Calculated properties

Compound; Space group; System; Method; Remark; Result
fcc Al Σ5(001) twist GB with O solute; -; interstitial, 1.25 solute atoms per nm²; PBEsol + Landauer transport; "the same calculation in r2SCAN missed its lab check on pure metals' clean boundaries; the solute changed the boundary's structure; may not be converged"; "segregation-induced change in GB specific resistance 0.056 fΩ m²; Sharvin-corrected specific resistance 0.278 fΩ m²; average electron reflection coefficient 30.0 %; Landauer conductance per unit area 1.078 ×10¹⁵ S/m²"
a-InGaZnO (In:Ga:Zn = 2:3:1); -; O atom (bonded to 2 In and 1 Ga at 1.83 to 2.17 Å), defect-free, quenched sample 5; r2SCAN; "such values missed their lab check; a learned potential made the glass"; "C_Q(¹⁷O) 5.33 MHz; EFG asymmetry parameter η 0.08"
C; Fd-3m; Be on C's site next to N on C's site, charge +1, spin 1, about C3v symmetry, nucleus: C with 4 C at 1.51 to 1.55 Å, 1.51 Å from the atom with the most spin, mean of 6 alike; r2SCAN on HSE06 geometries; -; local spin population from Voronoi analysis 0.024 electrons
zircon-type hafnium orthosilicate; -; P–Ti complex (P_Si–Ti_Hf), charge -3, spin 1, about C1 symmetry, nucleus: P with 3 O at 1.56 to 1.60 Å and 1 Si at 2.33 Å, part of the defect, 2.88 Å from the atom with the most spin; PBEsol on HSE06 geometries; "the isotropic part lacks core polarization; in a test radical the isotropic part was over 25% off the all-electron value"; "isotropic ³¹P hyperfine coupling constant 0.65 MHz; ³¹P dipolar HFC A_dip (A∥ = A_iso + 2A_dip) 2.14 MHz"
a-Ga-Zn-O (cation ratio Ga:Zn = 2:1); -; "Ga atom (bonded to 4 O; 2.39 Å from the defect) at interstitial H (charge -1; as a hydroxyl; nearest metals Zn at 2.3 Å, Ga at 2.4 Å, Ga at 2.5 Å, Zn at 2.6 Å and Ga at 3.3 Å)"; LAK on r2SCAN geometries; "such values missed their lab check; a learned potential made the glass; it may ionize in a larger cell; metals trap two of the electrons"; ⁷¹Ga quadrupolar coupling constant C_Q -11.5 MHz
Co; Fm-3m; step along [010] on the (100) surface, unreconstructed, one layer high, from the vicinal (301) surface with terraces 5.2 Å wide; r2SCAN+rVV10 on rescaled PBEsol geometries; "this method missed its lab check; a single point with large forces left, so relaxing it would change the energy"; "E_step per period along the step 628 meV; step energy per unit length 179.3 meV/Å"
ferroelectric LiNbO3; R3c; B on Li's site; DD-RSH-CAM; a less sure level; charge-state transition level (+/0) under the CBM 0.18 eV
anatase titania; No. 141; Y–Y complex (Y_Ti–Y_Ti), charge -1, spin 1/2, about C1 symmetry, nucleus: Ti with 6 O at 1.80 to 2.25 Å, 2.25 Å from the atom with the most spin; HSE06; -; "isotropic hyperfine parameter a for ⁴⁷Ti 1.87 MHz; ⁴⁷Ti anisotropic hyperfine coupling b (A∥ = a + 2b) -0.08 MHz; ⁴⁷Ti quadrupolar coupling constant -35.9 MHz; EFG asymmetry parameter η 0.88; local spin population from Voronoi analysis -0.011 electrons; l = 0 projected spin population in the atom's PAW sphere -0.001 electrons"